Computed values

Within RPBE on r2SCAN geometries, Ge diffusion by exchange with a vacancy in Ni2Si [Pnma] (Ni sublattice, paired with V_Ni, lattice parameters b < a < c, rich limits at the elemental references or the onset of spontaneous vacancy formation, other compounds not considered) (remark: the same calculation in r2SCAN missed its lab check; diffusion in real samples may be far faster) is found to have an activation energy for diffusion including vacancy formation in the nickel-rich limit of 1.84 eV and an activation energy for diffusion including vacancy formation in the silicon-rich limit of 1.07 eV.